DFT results

compound & space group & case & functional & remark & low-frequency dielectric constant & expt. \\
\hline
Zn$_4$S$_2$SeTe & P$\bar{4}$m2, tetragonal & - & GGA-PBEsol & doubtful & 10.3 & - \\
Be$_4$Si$_3$CN$_8$ & C2, monoclinic & -3.6% strain along the [001] axis, no transverse cell relaxation & r2SCAN meta-GGA & - & 8.2 & - \\
TiGeSi2O8 & Immm & -1.6% biaxial strain in the (001) plane & r²SCAN+D3(BJ) & - & 18.9 & - \\
PbCs$_2$Cl$_2$At$_2$ & I4/mmm, tetragonal & +1% uniaxial deformation along [110] & GGA-PBEsol & - & 11.7 & - \\
NaGeCl$_3$ & R3c, rhombohedral & (0001)-plane biaxial strain: +2.25% & r2SCAN meta-GGA & - & 4.6 & - \\
tetragonal BaO$_2$ & I4/mmm, tetragonal & +0.75% uniaxial deformation along [001] & GGA-PBEsol & - & 16.3 & unstrained BaO2 (C11, I4/mmm): static permittivity = 10.7 (at 2 MHz) \\
Cs2MgH4 & I4/mmm & -1.2% biaxial strain in the (100) plane & r2SCAN meta-GGA & - & 9.2 & - \\
AgYSrSe$_3$ & Cmcm, orthorhombic & - & r2SCAN meta-GGA & - & 17.2 & - \\
SnAgNaMgS$_4$ & I$\bar{4}$, tetragonal & - & GGA-PBEsol & - & 8.0 & - \\
Cd$_4$S$_2$SeTe & I$\bar{4}$, tetragonal & - & GGA-PBEsol & doubtful & 11.2 & - \\
Li$_2$CsCl$_2$I & P2$_1$/m, monoclinic & - & r2SCAN meta-GGA & - & 6.0 & - \\
SnCd$_2$S$_4$ & I$\bar{4}$2m, tetragonal & - & r2SCAN meta-GGA & - & 8.6 & - \\
chalcopyrite AgAlS2 & I-42d & +2% uniaxial strain along [001] & GGA-PBEsol & - & 8.3 & - \\
RbZnP & P-6m2 & - & GGA-PBEsol & doubtful & 11.7 & - \\
InAgGeTe$_4$ & I$\bar{4}$, tetragonal & - & GGA-PBEsol & doubtful & 15.2 & - \\
In$_2$S$_2$Se & I4$_1$md, tetragonal & - & r²SCAN+D3(BJ) & - & 7.6 & - \\